DFT results

Task: estimate the optB88-vdW result for a substitutional Hg impurity at the Zn site (Hg<sub>Zn</sub>) in tetragonal MgAgZn<sub>2</sub>Se<sub>4</sub> in I-42m, no. 121 (substituted fraction x = 1/8).
Answer: electronic DOS in a window of about ±0.4 eV centered on the Fermi energy 0.522 states/eV per atom

Task: estimate the DFT (r2SCAN) result for a (100)-oriented monoclinic CoPt<sub>3</sub>Ni<sub>2</sub> surface in C2/m, no. 12 (d<sub>slab</sub> = 19.4 Å).
Answer: WF 5.01 eV

Q: What does vdW-DF give for Ca4MgCdP2As2 in Cm?
A: The orientationally averaged effective hole mass (harmonic average) is 0.456 m₀.

Q: What does RS-DDH give for tetragonal Ga<sub>7</sub>N<sub>2</sub>P<sub>5</sub> in I-4m2, no. 119?
A: The calculated largest spacing between adjacent energy levels near the Fermi level is 1.087 eV and the calculated highest occupied to lowest unoccupied eigenvalue gap is 1.087 eV.

Task: estimate the PET-OMat-S (machine-learned potential) result for monoclinic IrSiTe in P2<sub>1</sub>/c, no. 14.
Answer: formation energy per atom -0.50 eV/atom

Task: estimate the DFT (r2SCAN) result for cubic ordered Mg<sub>0.75</sub>Cd<sub>0.25</sub>S in P-43m, no. 215.
Answer: Voigt–Reuss–Hill shear modulus 20.05 GPa, VRH-averaged elastic modulus E 54.10 GPa, mixing enthalpy with respect to F-43m CdS and F-43m MgS -0.136 meV/atom, Poisson's ratio (Voigt–Reuss–Hill average) 0.349, polycrystalline longitudinal sound velocity 5.570 km s⁻¹ and transverse elastic wave velocity in the polycrystal 2.680 km s⁻¹

Task: estimate the DFT (PBEsol) result for InGaS2 in C2/c.
Answer: average volume per atom 23.2 Å3/atom

Q: What does DFT (PBEsol) give for orthorhombic RbKAuBr<sub>4</sub> in Pmmm, no. 47?
A: The electronic DOS in a window of about ±0.4 eV centered on the Fermi energy is 0.291 states/eV per atom, the Voigt–Reuss–Hill shear modulus is 6.55 GPa, the VRH-averaged elastic modulus E is 16.63 GPa, the Γ-point frequency of the computational cell's topmost phonon branch is 188.2 cm^-1, the mixing enthalpy with respect to P4/mmm K<sub>2</sub>AuBr<sub>4</sub> and P4/mmm Rb<sub>2</sub>AuBr<sub>4</sub> is 0.633 meV/atom and the Poisson's ratio (Voigt–Reuss–Hill average) is 0.269.

Task: estimate the DFT (PBEsol) result for the (001) surface of NbRh in Pmma (9.6 Å film).
Answer: electronic DOS in a window of about ±0.2 eV centered on the Fermi energy 1.048 states/eV per atom

Q: What does hybrid DFT (HSE06) give for Pt substituting for Ni in FeNiAs in P-62m (1 in 9) (remark: not the ground state)?
A: The electronic DOS in a window of about ±0.4 eV centered on the Fermi energy is 0.254 states/eV per atom, the near-E<sub>F</sub> spin polarization is 25.65 %, the total magnetic moment per cell is 27.03 μB and the largest atomic spin magnetic moment is 3.153 μB.

Task: estimate the DFT (PBEsol) result for orthorhombic Mg<sub>5</sub>In in Amm2, no. 38.
Answer: average volume per atom 22.3 Å3/atom

Task: estimate the DFT-LDA result for a (110)-oriented orthorhombic ordered Mg<sub>0.5</sub>Cd<sub>0.5</sub>S surface in Pmc2<sub>1</sub>, no. 26 (d<sub>slab</sub> = 14.1 Å).
Answer: calculated band gap E<sub>g</sub> 2.05 eV

Q: What does hybrid DFT (HSE06) give for monoclinic PdPtNi<sub>3</sub> in Pm, no. 6 (remark: doubtful: the cells may be in different spin or electronic states, so their differences needn't come from the stated change)?
A: The electronic DOS in a window of about ±0.4 eV centered on the Fermi energy is 0.305 states/eV per atom, the near-E<sub>F</sub> spin polarization is -22.55 % and the largest atomic spin magnetic moment is 1.318 μB.

Task: estimate the HSEsol result for a (100)-oriented tetragonal Hg<sub>2</sub>ZnSTe<sub>2</sub> surface in I-4m2, no. 119 (d<sub>slab</sub> = 10.9 Å).
Answer: valence band maximum below the vacuum level 5.50 eV

Q: What does PBE0@PBE give for a sheet of BiSbSeTe2 in Cm (1 layer)?
A: The calculated band gap E<sub>g</sub> is 1.78 eV.

Task: estimate the DFT (r2SCAN) result for tetragonal Sr<sub>2</sub>InAg<sub>4</sub>Ga<sub>3</sub> in P-4m2, no. 115.
Answer: unit-cell parameter a 4.508 Å, c-axis length 11.15 Å, density 6.819 g/cc, average nearest-neighbor distance 2.806 Å and mean separation ⟨d⟩ between indium and its 4 closest neighbors 2.779 Å

Task: estimate the DFT (PBEsol) result for orthorhombic ScIn<sub>3</sub>Ti<sub>2</sub>Zn<sub>2</sub>N<sub>2</sub> in Fmmm, no. 69 (remark: doubtful: the cell and its end members may not have kept one structure).
Answer: mixing enthalpy with respect to P4/mmm Sc<sub>2</sub>TiZnN and P4/mmm In<sub>2</sub>TiZnN -19.58 meV/atom

Task: estimate the hybrid DFT (HSE06) result for Li substituting for Si (site 2 of 2) in kyanite (Al2SiO5) in P-1 (1 in 8).
Answer: unit-cell parameter a 5.579 Å, b 7.144 Å, c-axis length 7.920 Å, mean dopant-site bond length (CN = 4) 1.825 Å and change in average atomic volume 1.378 %

Q: What does PET-OMat-S (machine-learned potential) give for a neutral Te vacancy (next to 3 Ag and 3 Sb) in AgSbTe2 in P-3m1 (36-atom cell, from the pure elements)?
A: The ΔE<sub>f</sub> is -0.07 eV.

Task: estimate the DFT (PBEsol) result for the (11-20) surface of BeZnS2 in Cm (7.2 Å film).
Answer: CBM depth below vacuum 3.28 eV

Task: estimate the hybrid DFT (HSE06) result for a substitutional Ga impurity at the Si site (Ga<sub>Si</sub>) in hexagonal Y<sub>3</sub>FeAl<sub>3</sub>Si<sub>2</sub> in P-62m, no. 189 (substituted fraction x = 1/6).
Answer: electronic DOS in a window of about ±0.4 eV centered on the Fermi energy 0.322 states/eV per atom

Q: What does DFT (PBEsol) give for Mg3PtPd2 in P4/mmm?
A: The formation energy per atom is -0.74 eV/atom.

Task: estimate the rVV10 result for the neutral S vacancy (V<sub>S</sub>) (site 2 of 9) in trigonal Hf<sub>3</sub>Zr<sub>2</sub>S<sub>9</sub>Se in P3m1, no. 156 (45-atom supercell, elemental reference states).
Answer: ΔE<sub>f</sub> 3.57 eV

Task: estimate the DFT (PBEsol) result for C54 titanium digermanide in Fddd, no. 70.
Answer: formation energy per atom -0.53 eV/atom